Computed values

Task: estimate the HSE06 result for the O vacancy (VO) in A-La₂O₃ (charge -2, spin 1, on the O site with 4 La at a mean 2.39 Å, about C3v symmetry, nucleus: La with 6 O at 2.37 to 2.85 Å, 3.75 Å from the atom with the most spin, mean of 3 alike).
Answer: site spin magnetisation (Voronoi-cell integration) 0.175 electrons, PAW-sphere s spin population of the atom 0.002 electrons, p-orbital spin population in the atom's PAW sphere 0.008 electrons, d contribution to the site's PAW-sphere spin magnetisation 0.056 electrons and f-projected spin magnetization within the atom's PAW sphere 0.012 electrons

Q: What does HSE06 give for a substitutional Nb dopant (NbSi) in diamond cubic Si (Fd-3m, No. 227) (charge -1, spin 1, about Td symmetry, nucleus: Si with 4 Si at 2.34 to 2.36 Å, 3.89 Å from the atom with the most spin, mean of 12 alike)?
A: The site spin magnetisation (Voronoi-cell integration) is 0.015 electrons, the PAW-sphere s spin population of the atom is 0.005 electrons and the p-orbital spin population in the atom's PAW sphere is 0.004 electrons.

Q: What does DD-PBE0 on HSE06 geometries give for the Si vacancy (VSi) in beta-Si₃N₄ (P6₃/m, No. 176) (charge 0, spin 1, about Cs symmetry, nucleus: Si with 4 N at 1.73 to 1.74 Å, 4.38 Å from the atom with the most spin, mean of 2 alike)?
A: The site spin magnetisation (Voronoi-cell integration) is 0.002 electrons.

Task: estimate the r2SCAN on HSE06 geometries result for a H–vacancy defect pair (Hᵢ–V_C) in C (Fd-3m, No. 227) (charge 0, spin 3/2, about C3v symmetry, nucleus: C with 4 C at 1.49 to 1.55 Å, 1.49 Å from the atom with the most spin, mean of 6 alike) (remark: a state with opposed spins is lower; not HSE06's ground state).
Answer: site spin magnetisation (Voronoi-cell integration) -0.002 electrons

Task: estimate the r2SCAN on HSE06 geometries result for Cu on Zn's site next to a vacancy of Zn in wurtzite ZnO (P63mc) (charge -2, spin 1/2, about Cs symmetry, nucleus: O with 4 Zn at 1.96 to 1.99 Å, 4.87 Å from the atom with the most spin, mean of 2 alike).
Answer: site spin magnetisation (Voronoi-cell integration) 0.003 electrons

Task: estimate the PBEsol on HSE06 geometries result for Mg on Hf's site next to a vacancy of O in monoclinic HfO2 (P21/c) (charge -1, spin 1/2, on the O site with 3 Hf at a mean 2.08 Å, about C1 symmetry, nucleus: Hf with 7 O at 2.05 to 2.25 Å, 3.38 Å from the atom with the most spin).
Answer: site spin magnetisation (Voronoi-cell integration) 0.009 electrons

Task: estimate the r2SCAN on HSE06 geometries result for a vacancy–F defect pair (VC–FC) in 4H-SiC (P6₃mc, No. 186) (4H polytype, charge 0, spin 1/2, on the quasi-cubic site of C and the quasi-cubic site of C, about C1 symmetry, nucleus: Si with 3 C at 1.88 to 1.96 Å and 1 Si at 2.43 Å, 2.96 Å from the atom with the most spin).
Answer: site spin magnetisation (Voronoi-cell integration) 0.035 electrons

Q: What does PBEsol on HSE06 geometries give for C on O's site in α-quartz SiO2 (P3221) (charge 0, spin 1, about C1 symmetry, nucleus: Si with 3 O at 1.61 to 1.62 Å and 1 C at 1.79 Å, 1.79 Å from the atom with the most spin, the higher in isotropic coupling's size of 2 such)?
A: The site spin magnetisation (Voronoi-cell integration) is 0.049 electrons.

Q: What does PBEsol on HSE06 geometries give for a Mg substitutional on Sn (MgSn) in tetragonal rutile SnO₂ (charge 0, spin 1, about C2v symmetry, nucleus: Sn with 6 O at 2.03 to 2.08 Å, 3.58 Å from the atom with the most spin, mean of 4 alike) (remark: not a gapped ground state in this method)?
A: The site spin magnetisation (Voronoi-cell integration) is -0.001 electrons.

Q: What does DD-PBE0 on HSE06 geometries give for a vacancy–vacancy defect pair (VO–VO) in Si₂N₂O (Cmc2₁, No. 36) (charge -1, spin 1/2, about Cs symmetry, nucleus: Si with 1 O at 1.64 Å and 3 N at 1.72 to 1.73 Å, 3.07 Å from the atom with the most spin, mean of 2 alike)?
A: The site spin magnetisation (Voronoi-cell integration) is 0.012 electrons.

Q: What does HSE06 give for the O vacancy (VO) in HfSiO₄ (I4₁/amd, No. 141) (charge -3, spin 1/2, about Cs symmetry, nucleus: Hf with 8 O at 2.09 to 2.38 Å, 5.79 Å from the atom with the most spin) (remark: the state is in doubt)?
A: The site spin magnetisation (Voronoi-cell integration) is 0.011 electrons and the d contribution to the site's PAW-sphere spin magnetisation is 0.011 electrons.

Task: estimate the HSE06 result for a vacancy of Ge in zinc-blende SiGe (F-43m) (an ordered alloy, charge -3, spin 1/2, about C2v symmetry, nucleus: Ge with 4 Si at 2.40 to 2.43 Å, 6.51 Å from the atom with the most spin, mean of 2 alike) (remark: a lower, rearranged state exists; the state is in doubt).
Answer: site spin magnetisation (Voronoi-cell integration) 0.016 electrons, PAW-sphere s spin population of the atom 0.002 electrons, p-orbital spin population in the atom's PAW sphere 0.008 electrons and d contribution to the site's PAW-sphere spin magnetisation 0.001 electrons

Q: What does PBEsol on HSE06 geometries give for H at an interstitial site (Hᵢ) in baddeleyite (ZrO₂) (charge 0, spin 1/2, about C1 symmetry, nucleus: Zr with 7 O at 2.13 to 2.26 Å and 1 H at 2.36 Å, with the most spin) (remark: this charge is never the stable one)?
A: The site spin magnetisation (Voronoi-cell integration) is 0.263 electrons.

Q: What does r2SCAN on HSE06 geometries give for interstitial N (Nᵢ) in wurtzite AlN (P6₃mc, No. 186) (charge -2, spin 1/2, about Cs symmetry, nucleus: Al with 4 N at 1.77 to 1.90 Å, 3.1 Å from the atom with the most spin) (remark: this charge is never the stable one)?
A: The site spin magnetisation (Voronoi-cell integration) is 0.006 electrons.